DFT results

tetragonal MoCo2Al (P4/mmm, tetragonal) by DFT-LDA -> DOS near E_F (about ±0.2 eV) 1.120 states/eV per atom, average band velocity magnitude at E_F 2.471 10⁵ m/s
monoclinic FeNiP2Br2 (Pm, monoclinic), at 9 GPa by vdW-DF-C09 -> DOS near E_F (about ±0.2 eV) 0.530 states/eV per atom